PtMoSe3Te [P3m1]; LDA (VWN); electronic density of states at the Fermi level N(EF) 0.446 states/eV per atom